{"compound": "cubic perovskite KPaO3", "system": "(3 1 0) surface plane", "method": "r²SCAN", "surface energy [J/m²]": 1.1}
{"compound": "AlZr3N4", "space_group": "Pm-3m", "system": "(310) surface", "method": "r2SCAN+rVV10", "surface energy [J/m²]": 1.7}
{"compound": "calcium cobalt phosphide (CaCo2P2)", "space_group": "I4/mmm", "system": "(1 0 3) surface plane, without spin polarization", "method": "r2SCAN+rVV10", "surface energy [J/m²]": 1.3}
{"compound": "sodium yttrium iodide (NaYI4)", "space_group": "P2/c", "system": "(1 1 0) surface plane", "method": "r²SCAN", "surface energy [J/m²]": 0.1}
{"compound": "Ti2Si", "space_group": "I4/mcm", "system": "(111) surface", "method": "GGA-PBEsol", "surface energy [J/m²]": 2.5}
{"compound": "copper magnesium indium telluride (CuMgInTe3)", "space_group": "I-42d", "system": "(1 0 5) surface plane", "method": "r2SCAN+rVV10", "surface energy [J/m²]": 0.5}
{"compound": "Ta3MnFe8 intermetallic", "space_group": "R3m", "system": "(11-20) surface plane", "method": "r²SCAN", "surface energy [J/m²]": 2.8}
{"compound": "indium aluminum nitride (InAl2N3)", "space_group": "Cmc21", "system": "(0 1 0) surface plane", "method": "r²SCAN", "surface energy [J/m²]": 2.0}
{"compound": "SnXe7I8F56", "space_group": "C2/m", "system": "(1 1 -1) surface plane", "method": "r2SCAN+rVV10", "remark": "perhaps lowered by a distortion", "surface energy [J/m²]": 0.2}
{"compound": "ordered In0.25Al0.75N", "space_group": "Cm", "system": "(1 0 -1) surface plane", "method": "r²SCAN", "surface energy [J/m²]": 1.9}
{"compound": "Au2SnSe3", "space_group": "Cc", "system": "(021) surface", "method": "r2SCAN+rVV10", "surface energy [J/m²]": 0.3}
{"compound": "Ca3Pt2Cu intermetallic", "space_group": "Pnma", "system": "(2 0 1) surface plane", "method": "r²SCAN", "surface energy [J/m²]": 0.9}